Within r2SCAN+rVV10, a wurtzite Zn₀.₆₇Mg₀.₃₃O(0001) capacitor with short-circuited Mo(110) electrodes (8 cation planes thick, ordered alloy with zigzag chains of the rarer cation, bcc Mo strained to fit the film, single domain, planes counted from the interface that the polarization points away from) (remark: not checked against measurements; the electrode is strained by up to 5.3%; an interface reacted) is found to have a N(E_F) in cation plane 1 of 0.039 per eV per cation, a N(E_F) in cation plane 2 of 0.0090 per eV per cation, a N(E_F) in cation plane 3 of 0.0079 per eV per cation, a N(E_F) in cation plane 4 of 0.0066 per eV per cation, a N(E_F) in cation plane 5 of 0.0046 per eV per cation and a N(E_F) in cation plane 6 of 0.0032 per eV per cation.